amorphous Al2O3 on β-Ga2O3(-201), O vacancy (charge +2; 3.1 Å into the β-Ga2O3 from the interface; nearest its centre are O at 2.1 Å, Ga at 2.2 Å and Ga at 2.2 Å) in a stack
functional: PBEsol on HSE06 geometries
remark: atoms' shifts narrowly missed their lab check; one small model of the interface; the glass has partly ordered
defect-induced initial-state ΔEB(Ga 2p) for one atom at a distance of 3.3 Å from the defect center: 0.56 eV
initial-state contribution to the defect-induced Ga 2p binding-energy shift ΔEB of an individual atom 3.4 Å from the defect center (algebraically lower of 2 distinct shifts at that distance): 0.53 eV
defect-induced Ga 2p XPS binding energy shift in the initial-state approximation for the one atom of the higher-valued of 2 types located 3.4 Å from the center of the defect: 0.62 eV

Si3N4 on the polar faces of GaN, N vacancy (charge -1; 6.0 Å into the GaN from the interface at the N face (000-1) of GaN; nearest its centre are Ga at 1.8 Å, Ga at 1.8 Å and Ga at 1.8 Å) in a stack
functional: PBEsol on HSE06 geometries
remark: atoms' shifts narrowly missed their lab check; one small model of the interface
defect-induced initial-state ΔEB(Ga 2p) for one atom at a distance of 3.2 Å from the defect center: -0.39 eV
defect-induced initial-state ΔEB(N 1s) for one atom at a distance of 3.2 Å from the defect center: -0.46 eV
average initial-state N 1s BE shift due to the defect for 5 atoms 3.3 Å from its center: -0.50 eV
defect-induced initial-state ΔEB(N 1s) for one atom at a distance of 3.4 Å from the defect center: -0.69 eV